Simulation summary

## CrTaO4 in Cmmm
DFT (PBEsol) results
lattice parameter along the a axis: 6.448 angstrom
b-axis length: 6.555 angstrom
c-axis length: 3.039 angstrom
volumetric mass density: 7.678 g/cm^3
nearest-neighbor distance averaged over all atoms: 1.974 angstrom
shortest interatomic contact: 1.969 angstrom

## Mg3ZnSe4 in Cmmm, Sb_Mg (site 2 of 2), substitution level 1/12
DFT (PBEsol) results
lattice parameter along the a axis: 7.714 angstrom
b-axis length: 10.92 angstrom
c-axis length: 3.847 angstrom
avg. dopant–NN distance (6 neighbors): 2.796 angstrom
per-atom volume change ΔV/V0: 2.398 %

## zinc(II) oxide (ZnO) in F-43m
DFT (PBE) results
lattice parameter along the a axis: 4.629 angstrom
volumetric mass density: 5.449 g/cm^3
nearest-neighbor distance averaged over all atoms: 2.004 angstrom
mean bond length at the Zn site for 4-fold coordination: 2.004 angstrom
experiment: a = 4.47 Å (zinc-blende); ZnO (zincite, P63mc): density = 5.61 g/cm³

## RuCo3Si4 in R3
DFT (PBEsol) results
lattice parameter along the a axis: 6.319 angstrom
c-axis length: 7.795 angstrom

## 2H-TaS2 in P63/mmc
PBE+D3(BJ) results
lattice parameter along the a axis: 3.301 angstrom
c-axis length: 12.03 angstrom
volumetric mass density: 7.168 g/cm^3
nearest-neighbor distance averaged over all atoms: 2.467 angstrom
average interlayer distance d: 6.016 angstrom
experiment: a = 3.31, c = 12.1 Å (2H, powder, X-ray diffraction), density = 6.86 g/cm³ (hexagonal)

## MoSSe in P63mc
PBE+D3(BJ) results
lattice parameter along the a axis: 3.210 angstrom
c-axis length: 12.36 angstrom
volumetric mass density: 6.233 g/cm^3
nearest-neighbor distance averaged over all atoms: 2.443 angstrom
average interlayer distance d: 6.178 angstrom

## Sc2CaSnO6 in R3, Zn substituting for Sc (site 1 of 2), 1 in 8
DFT (PBE) results
lattice parameter along the a axis: 5.492 angstrom
c-axis length: 14.67 angstrom
avg. dopant–NN distance (6 neighbors): 2.166 angstrom
per-atom volume change ΔV/V0: -0.360 %

## Ga2SeS in R3m, Cd_Ga (next to 1 Ga and 3 S), Cd doping level: 7.14%
PBE+D3(BJ) results
lattice parameter along the a axis: 3.722 angstrom
c-axis length: 22.98 angstrom
avg. dopant–NN distance (4 neighbors): 2.563 angstrom
per-atom volume change ΔV/V0: 0.218 %

## ZrNbN2 in P-6m2
DFT (PBE) results
lattice parameter along the a axis: 3.070 angstrom
c-axis length: 5.571 angstrom

## La2Au3Sb in Pmm2, with +1% equibiaxial strain parallel to (001) in the ordered crystal's frame
DFT (PBE) results
lattice parameter along the a axis: 4.029 angstrom
b-axis length: 4.680 angstrom
c-axis length: 8.363 angstrom

## Al3PAs2 in Cm
DFT (PBE) results
lattice parameter along the a axis: 17.42 angstrom
b-axis length: 4.004 angstrom
c-axis length: 8.010 angstrom

## Ga2TeSe in R3m, Cl_Se, -1.2% biaxial strain in the (0001) plane (indexed on the ordered cell), 1 in 7
rev-vdW-DF2 results
lattice parameter along the a axis: 3.913 angstrom
c-axis length: 24.75 angstrom
avg. dopant–NN distance (3 neighbors): 2.619 angstrom
per-atom volume change ΔV/V0: -0.236 %